DFT results

Crystal & Space group & Functional & Result \\
\hline
Zn₆IrCa₂ & P-3m1, No. 164 & r2SCAN & elastic stiffness constant C11 117 GPa; elastic stiffness constant C12 39.2 GPa; elastic stiffness constant C13 66.4 GPa; elastic stiffness constant C33 106 GPa; elastic stiffness constant C44 35.6 GPa; elastic stiffness constant C14 22.7 GPa \\
RhZr₆Te₂ & P-62m, No. 189 & r2SCAN & elastic stiffness constant C11 199 GPa; elastic stiffness constant C12 84.6 GPa; elastic stiffness constant C13 87.6 GPa; elastic stiffness constant C33 185 GPa; elastic stiffness constant C44 70.8 GPa \\
La6Sb3AsSe2 & C2/m & r²SCAN+rVV10 & elastic stiffness constant C46 -10.6 GPa \\
C-type VP₃O₉ & - & r²SCAN+U & elastic stiffness constant C46 1.8 GPa \\